Simulation summary

compound & symmetry & system & theory & result \\
\hline
TiVSi4 & Amm2 & - & DFT-PBE & near-Fermi-level density of states (DOS, window half-width ≈ 0.2 eV) 0.503 states/eV per atom \\
NiAs-type TiS & - & (0001) plane strained biaxially by +2.25%, remaining dimensions unchanged & DFT-PBE & near-Fermi-level density of states (DOS, window half-width ≈ 0.2 eV) 0.738 states/eV per atom; Fermi velocity averaged over the Fermi surface 2.583 10⁵ m/s; strain-induced change in total energy 13.24 meV atom⁻¹; mean in-plane normal stress in the tension-positive convention 5.819 GPa \\